Simulation summary

With DFT (LDA), we obtain for the (001) surface of KFeSe2 (space group C2/c) (5.2 Å film) (remark: not the ground state) a N(E) within ~0.2 eV of E<sub>F</sub> of 0.816 states/eV per atom, a near-E<sub>F</sub> spin polarization of -50.90 % and a maximum site-projected spin moment of 2.286 μB.